Calculated properties

amorphous InGaZnO₄ (a-InGaZnO₄), Zn atom (bonded to 4 O; 2.91 Å from the defect) at an O vacancy holding one H (charge -1; as H on metal; the missing O was bonded to 1 Ga and 2 Zn; nearest metals Zn at 1.9 Å, Ga at 2.0 Å, Zn at 2.1 Å, Ga at 2.6 Å and Zn at 2.9 Å) / LAK on r²SCAN geometries (remark: such values missed their lab check; a learned potential made the glass; metals trap two of the electrons, and in HSE06 such forms are almost never as stable as charge +1; includes a lasting rearrangement of the glass) / electric quadrupole interaction constant C_Q(⁶⁷Zn): -9.2 MHz